Calculated properties

According to r²SCAN+rVV10, the (110) facet of MnTh2N3 (manganese thorium nitride) in Immm has a work function φ of 2.85 eV.
At the r2SCAN level, the Ti2FeCo3GaGe(11-20) surface in P3m1 shows a work function φ of 4.71 eV.
At the r2SCAN level, the intermetallic TiV2Ru2(110) surface in I4/mmm shows a work function φ of 4.52 eV.
According to r2SCAN, the (201) facet of LaCeN3 (lanthanum cerium nitride) in Cmcm has a work function φ of 1.91 eV.
At the r2SCAN level, the intermetallic PdPtIn2(111) surface in Cmcm shows a work function φ of 4.47 eV.
According to r2SCAN, the intermetallic TaAgAu(001) surface in P4/nmm has a work function φ of 3.44 eV.
At the r2SCAN level, the intermetallic CsSc4Ir2Sn2(001) surface in P4/mmm shows a work function φ of 1.74 eV.
According to r2SCAN, the (0001) facet of NaZr6C2 (sodium zirconium carbide) in P-3m1 has a work function φ of 3.20 eV.
At the r2SCAN level, the Ba2ScInSnO3(100) surface in P4/nmm shows a work function φ of 2.74 eV.
At the r2SCAN level, the Ta2BC(111) surface in Cmcm shows a work function φ of 3.99 eV.
At the r2SCAN level, the (010) surface of Ba5NiCu4 in Cmcm (no spin) shows a work function φ of 2.31 eV.
At the r2SCAN level, the (10-11) facet of Co3Ge2 (cobalt germanide) in R-3m shows a work function φ of 4.68 eV.
At the r2SCAN level, the (0001) facet of Pd2Ti4N3 (palladium titanium nitride) in P-3m1 shows a work function φ of 4.03 eV.
According to PBEsol, the (100) facet of YbRh2Ge2 (ytterbium rhodium germanide) in P4/nmm has a work function φ of 4.14 eV.
At the r2SCAN level, the intermetallic PdPt3Sn4(10-10) surface in P-3m1 shows a work function φ of 4.47 eV.
According to r2SCAN, the zirconium diantimonide(101) surface in P4/nmm has a work function φ of 4.67 eV.